First-principles data

1. monoclinic ordered Hf0.5Ti0.5MoSi2 (space group Pm, monoclinic), neutral N interstitial (N_i), 32-atom cell: PBEsol N(E) within ~0.4 eV of EF 0.550 states/eV per atom
2. monoclinic TiPt3Si4 (space group Pm, monoclinic), Ge substituting for Si (Ge_Si) (site 2 of 4), 1 in 16: PBEsol N(E) within ~0.4 eV of EF 0.498 states/eV per atom
3. monoclinic ordered W0.5Mo0.5Te2 (space group P21/m, monoclinic): r2SCAN+D3(BJ) N(E) within ~0.4 eV of EF 0.287 states/eV per atom
4. hexagonal Mo3NbS8 (space group P-6m2, hexagonal), P substituting for S (P_S) (site 4 of 4), 4.17% P: GFN1-xTB (tight binding) (remark: doubtful: it relaxed to a cell whose proportions differ from the given one's by over 8%) N(E) within ~0.4 eV of EF 0.393 states/eV per atom
5. monoclinic Pd3PtGe2Si2 (space group Pm, monoclinic): PBE N(E) within ~0.4 eV of EF 0.292 states/eV per atom, E_mix (ref. Pt2GeSi and Pd2GeSi, both Pmc21) -11.12 meV/atom
6. NbSi6C7 (space group R3m): GFN1-xTB (tight binding) N(E) within ~0.4 eV of EF 0.233 states/eV per atom
7. tetragonal LaFeSi (space group P4/nmm, tetragonal): LAK N(E) within ~0.4 eV of EF 0.781 states/eV per atom
8. tetragonal Mg2AsH (space group P4/mmm, tetragonal), neutral As monovacancy (V_As), 32-atom cell: PBE N(E) within ~0.4 eV of EF 0.126 states/eV per atom